Calculated properties

cubic potassium tetrahydridoborate (F-43m), (1 1 0) surface plane, 11.9 Å film by RPBE+D3 → EA 1.31 eV
Pb₄SnSe₅ (R-3m), (11-20) surface plane, 4.3 Å film by r2SCAN → EA 3.17 eV
InGaTe₂ (P6₃mc), free-standing 2D crystal, 1 layer by LDA (remark: doubtful) → EA 4.21 eV
BN (P-6m2), sheet, 1 layer by LDA → EA 1.57 eV [experimental value: BN (cubic, F-43m): electron affinity = -0.3 eV]
InAlSb₂ (I-42d), (1 1 0) surface plane, 9.0 Å film by PBEsol → EA 4.02 eV
β-zirconium chloronitride, free-standing 2D crystal, 1 layer by vdW-DF-cx → EA 4.88 eV
InS (indium(II) sulfide), free-standing 2D crystal by PBEsol → EA 4.48 eV
CdI2-type magnesium dibromide, free-standing 2D crystal, 2 layers by HSE06 → EA 2.27 eV